Computed values

Q: What does HSE06+D3(BJ) give for Se6Sn2Te (P-31m)?
A: The theoretical Eg^dir is 1.631 eV.

Task: estimate the PBEsol+D3 result for BaSr4La4 (I4/mmm) (remark: doubtful: it includes the strain energy of another functional's geometry).
Answer: formation enthalpy 0.21 eV per atom

Q: What does DFT (r2SCAN) give for Cl4PbRb2 (C2/m)?
A: The ⟨d⟩ from the Pb site to its 6 NNs is 2.901 Å.

Q: What does BLYP give for Ge2IrLaMg (I-4m2)?
A: The volume is 21.1 A^3/atom.

Q: What does hybrid DFT (HSE06) give for GaI2 (Cm)?
A: The effective mass of electrons is 1.00 m₀.

Q: What does hybrid DFT (HSE06) give for AlAsNa (C2/m) (keeping the NaInAs lattice)?
A: The theoretical VBM–CBM gap is 0.24 eV.

Q: What does DFT (PBEsol) give for C2CuN3 (Pnma)?
A: The volume is 13.9 A^3/atom.

Q: What does DFT (r2SCAN) give for GeSe2 (I-42d) (at 6 GPa)?
A: The harmonic mean of the directional hole effective masses is 0.331 m₀.

Q: What does DFT-LDA give for NbMoSeTe3 (P-6m2) (-2.25% uniaxial strain along [1-100])?
A: The electronic DOS in a window of about ±0.4 eV centered on the Fermi energy is 0.555 states/eV per atom.

Task: estimate the RPA@r2SCAN result for TaNb2SiC4 (P3m1) (P3m1 order with 20% unlike pairs).
Answer: relative energy vs. the P3m1 ordering with 40% heteroatomic pairs -1.481 meV/atom

Task: estimate the DD-RSH-CAM result for hexagonal O3TiZn (under uniaxial strain of +1% in the [0001] direction).
Answer: theoretical Eg^dir 6.002 eV
Measurements on unstrained O3TiZn (R-3) find a band gap of 3.1 eV.

Task: estimate the hybrid DFT (HSE06) result for Pr2Zr2O5S2 (I4/mmm) (at 7.5 GPa).
Answer: magnetic moment 0.36 μB per atom